Simulation summary

Ca4Bi2O9 (P21/c); r²SCAN; E(VB) − E(VB−1): 0.00 eV